Calculated properties

According to LDA+SOC, Cs2NaSbSe4 (I-42m) has a calculated band-gap energy of 1.28 eV. At the HISS+SOC level, Al2Ni2ScLa (P-3m1) shows a calculated band-gap energy of 0.00 eV. According to rMGGAC, K2Mg2AsP (P21/m) (2 + 2 superlattice) has a calculated band-gap energy of 2.73 eV. At the DD-r²SCANH+SOC level, Cs4H3F (I4/mmm) shows a calculated band-gap energy of 4.94 eV. At the SG4 level, In2B3N5 (I-4m2) (at 2 GPa) shows a calculated band-gap energy of 0.59 eV. At the HSE level, Ti2Nb3Fe (R-3m) shows a calculated band-gap energy of 0.00 eV. According to GW (G₀W₀@r²SCAN), AuRb2Cs2Br3 (Cmmm) has a calculated band-gap energy of 5.66 eV. According to evGW0@r²SCAN, Mg4KSb3 (R-3m) has a calculated band-gap energy of 1.50 eV.